Simulation summary

formula; space group; case; functional; remark; result
Co substitutionals on Si sites at the (113) TB in C54 TiSi₂; -; 2.79 solute atoms per nm², axes named a < b < c; PBEsol + Landauer transport; "the same calculation in r2SCAN missed its lab check on pure metals' clean boundaries; the solute changed the boundary's structure; may not be converged"; "change in specific resistance relative to the clean grain boundary -0.010 fΩ m²; specific resistance 1.65 fΩ m²; average probability of electron reflection 49.7 %; Landauer conductance per unit area 0.3020 ×10¹⁵ S/m²"
4H-silicon carbide; P6₃mc; Cᵢ–Al_{Si}, 4H polytype, charge +3, Cs symmetry, local vibrational mode: the 7th highest of 7 found about its light atoms, shared by the defect's Al and C, in a phonon gap; r²SCAN; further local modes may be missing; "mode kinetic energy fraction on the defect C 0.39; kinetic energy fraction of the mode localized on a C neighbor at 2.12 Å from the defect Al 0.23; mode kinetic energy fraction on the defect Al 0.18; modal kinetic energy fraction (one C at 1.32 Å from the defect C) 0.03; vibration angle of the defect's C atom with respect to the c-axis 50 °"
gas-phase protolysis MoHCp(CO)3 + HI → MoHI(CO)3 + CpH; -; -; ωB97M-V//ωB97X-D3(BJ); this method missed its lab check on transition metals' reaction enthalpies; "ΔH_rxn at 298 K 134.6 kJ mol⁻¹; ΔG_rxn (100 °C, 1 bar) 116.8 kJ mol⁻¹; ΔG_rxn (200 °C, 1 bar) 112.3 kJ mol⁻¹; ΔG_rxn (300 °C, 1 bar) 107.9 kJ mol⁻¹; ΔG_rxn (400 °C, 1 bar) 103.7 kJ mol⁻¹"
rhombohedral barium titanate; -; Ca_{Ti}; r²SCAN; -; "Bader charge of the Ca atom in charge state 0 1.54 e; Bader charge of the Ca atom in charge state -2 1.52 e"
sinoite (disilicon dinitride oxide); -; P_{Si}–B_{Si}, charge +1, spin 1/2, about C1 symmetry, nucleus: Si with 1 O at 1.60 Å and 3 N at 1.70 to 1.81 Å, 1.81 Å from the atom with the most spin; HSE; "not fully relaxed; the isotropic part lacks core polarization"; "²⁹Si Fermi contact term 27.5 MHz; ²⁹Si dipolar hyperfine coupling T (A∥ = a_iso + 2T) 0.34 MHz"
hydroxylated wurtzite ZnO(0001) (5.6 bridging OH/nm²); -; "C atom (in C6H15InN; bonded to 2 H, N and C) of the adsorbed product of the step O-H* + InMe2(dmp) → O-InMe(dmp)* + CH4 (dmp = 3-dimethylaminopropyl), 0.92 nm⁻² coverage"; HSE06 ΔSCF on r²SCAN+rVV10 geometries; "its lab check passed, but had no case like this; the slab has an unscreened polarization field; the slab's own field lowers the top's lines by roughly 0.2 eV against the substrate's; the product may have lower forms"; C 1s BE (vs. E_vac of the adsorbate-free surface, one-point calibration to experiment) 289.43 eV
a-InGaZnO (In:Ga:Zn = 3:2:1); -; "Zn atom (bonded to 3 O and 1 H; to 4 O without the defect; 1.66 Å from the defect) at an O vacancy holding one H (charge -1; as H on metal; the missing O was bonded to 1 In, 1 Ga and 2 Zn; nearest metals Ga at 1.8 Å, Zn at 1.8 Å, In at 2.4 Å, Zn at 2.4 Å and Ga at 2.6 Å)"; r²SCAN; "not checked against measurements; a learned potential made the glass; it may ionize in a larger cell; metals trap two of the electrons, and in HSE06 such forms are almost never as stable as charge +1; without the cell's charged background, about 0.2 eV higher per unit of positive charge; with the core hole its sign may differ"; "ΔEB(Zn 1s, initial state) with respect to the pristine-film Zn average 0.07 eV; defect-induced initial-state shift in the Zn 1s binding energy of the same atom 0.16 eV"
diffusion of the pair of substitutional Cl and a vacancy on Al sites along the Σ5 (310)[001] symmetric tilt grain boundary in θ-CuAl2; -; -; GGA-PBEsol; "not checked against measurements; a path might leave an antisite behind"; "Em along [13̄0] 2.49 eV; lowest-direction migration energy relative to bulk 0.17 eV; migration barrier in the easiest direction minus the bulk's, plus the segregation energy -1.33 eV"